DFT results

formula & symmetry & theory & heat of formation [eV/atom] \\
\hline
La2 Ni4 Si3 Zn1 & P-4m2 & r2SCAN meta-GGA & -0.68 \\
Cr1 H1 O4 Ti1 & Pmc21 & r2SCAN+U & -2.50 \\
Al1 B2 Ti2 & Cmmm & r2SCAN meta-GGA & -0.82 \\
Ga2 Mn1 & P4/mmm & r2SCAN+rVV10 & -0.17 \\
Mg2HgTe3 & Cmc21 & r2SCAN meta-GGA & -0.76 \\
As1 Se1 Sn1 & Pnna & HSE06+D3 & -0.22 \\
Bi2 Cu1 O12 Se4 & P21/c & r2SCAN meta-GGA & -0.99 \\
gamma-CuMoO4 & - & r2SCAN+U & -1.54 \\
CsPdSn & Pnma & r2SCAN+rVV10 & -0.44 \\
Hf3TiC4 & Pm-3m & r2SCAN meta-GGA & -1.01 \\
Mg1 P1 Ru2 & Cmcm & r2SCAN meta-GGA & -0.51 \\
Au2 Ga2 Li1 & P-3m1 & r2SCAN+rVV10 & -0.38 \\